Simulation summary

a model fitted to full electron-phonon transport (PBEsol, on bands fitted to HSE06's, with spin-orbit coupling) predicts that Cu2GaAlTe4 [I-4] (remark: not converged) has a highest direction-averaged electron power factor (PF), modelled by a fit to full matrix elements of 22 μW/(cm K²).
r2SCAN gives ordered Mg0.75Cd0.25Fe2 [R3m, no. 160] a mean atomic volume of 14.6 Å^3/atom.
r2SCAN gives TlCu2O2 [Imma, no. 74] a G of 12 GPa and an elastic modulus of 33 GPa.
r²SCAN+rVV10 gives CaMgF4 [Cmc2_1, no. 36] a density of 3.21 g/cm³, a formation energy with respect to competing phases of 63 meV per atom and a cohesion energy of 5.28 eV per atom.